The recoil ejection of MoF from the surface of initially bare Mo(100), then modified (added F: 1.3 per nm²) (kick along the outward normal to the group MoF as a whole with ligands that it shared with its neighbours, which has 9 Mo-Mo and 1 F-Mo bonds to the surface and whose Mo lies 1.69 Å below the highest atom, 0.79 nm² cell at 0 K, one trajectory after a recoil of 7.926 eV) was studied in r2SCAN molecular dynamics, where its force on the MoF group directed back towards the surface at 167.04 fs equals 0.81 eV/Å and its force on the MoF group directed back towards the surface at 219.34 fs equals 0.39 eV/Å.